DFT results

[HSE06 hybrid DFT] rhombohedral PbSr3NaB3N6 (R-3m, rhombohedral) (remark: doubtful: the cell and its end members may not have kept one structure): ΔE_mix vs. Im-3m NaSr4B3N6 and Im-3m NaPb4B3N6 = -8.082 meV atom⁻¹